[DFT-PBEsol] monoclinic AgSn2Bi intermetallic (space group P21/m, No. 11): cell volume per atom = 25.0 Å^3/atom
[DFT-r2SCAN] tetragonal WMo2Ni2 intermetallic (space group I4mm, No. 107), uniaxially strained by -1.6% along [001]: cell volume per atom = 13.5 Å^3/atom
[PET-OMAD-S (machine-learned potential)] monoclinic yttrium iron cobalt germanide Y2FeCoGe4 (space group C2, No. 5), +2.25% (001) biaxial strain: cell volume per atom = 17.5 Å^3/atom
[PET-OMAD-S (machine-learned potential)] Al2PAs (space group R3m), -2.4% biaxial strain in the (10-10) plane: cell volume per atom = 21.0 Å^3/atom
[rev-vdW-DF2] rhombohedral zirconium niobium selenide ZrNb3Se8 (space group R-3m, No. 166): cell volume per atom = 23.0 Å^3/atom
[rev-vdW-DF2] trigonal niobium vanadium iodide NbVI6 (space group P-31m, No. 162): cell volume per atom = 34.7 Å^3/atom
[PET-OMat-S (machine-learned potential)] orthorhombic KCO2H (space group Cmcm, No. 63), -1% (100) biaxial strain: cell volume per atom = 14.5 Å^3/atom
[DFT-r2SCAN] monoclinic iron gold antimonide FeAuSb4 (space group P2/m, No. 10): cell volume per atom = 22.9 Å^3/atom
[DFT-r2SCAN] Zr2NiSbP (space group P63/mmc), +2.4% biaxial strain in the (0001) plane: cell volume per atom = 18.7 Å^3/atom
[rVV10] monoclinic Mg4Se2I3Br (space group Cm, No. 8): cell volume per atom = 28.0 Å^3/atom
[DFT-PBEsol] tetragonal uranium platinum arsenide UPtAs2 (space group P4/nmm, No. 129): cell volume per atom = 18.1 Å^3/atom
[DFT-PBEsol] Co2Pd2Cu3 (space group Imm2), -1% uniaxial strain along [100]: cell volume per atom = 12.1 Å^3/atom
[DFT-r2SCAN] orthorhombic ordered In0.5Ga0.5N (space group Cmmm, No. 65): cell volume per atom = 11.5 Å^3/atom
[DFT-PBEsol] tetragonal barium platinum phosphide BaPt2P (space group I41/amd, No. 141), +1.5% (110) biaxial strain: cell volume per atom = 25.9 Å^3/atom
[HSE06+D3] trigonal In2Al2STe3 (space group P3m1, No. 156): cell volume per atom = 31.6 Å^3/atom
[BEEF-vdW] Sc2TiO (space group P63/mmc), -1% biaxial strain in the (0001) plane: cell volume per atom = 15.8 Å^3/atom